Computed values

Crystal	Symmetry	Functional	Density ρ [g/cm³]	Decomposition energy ΔEd (compound minus competing phases) [meV atom⁻¹]	N(EF) [per eV per atom]
NdNi₂As₂	I4/mmm	r2SCAN meta-GGA	8.23	23	0.37